DFT results

Task: estimate the PET-OMat-S (machine-learned potential) result for VPb2YO6 in No. 38.
Answer: lowest optical phonon frequency at Γ (imaginary shown as negative) 46.36 cm-1

Task: estimate the GGA-PBE result for D019 SnMg3.
Answer: lowest optical phonon frequency at Γ (imaginary shown as negative) 77.00 cm-1

Q: What does PET-OMAD-S (machine-learned potential) give for In3PAsSb in P3m1?
A: The lowest optical phonon frequency at Γ (imaginary shown as negative) is 33.99 cm-1.

Task: estimate the DFT-LDA result for SnZrSe4 in No. 10.
Answer: lowest optical phonon frequency at Γ (imaginary shown as negative) 42.64 cm-1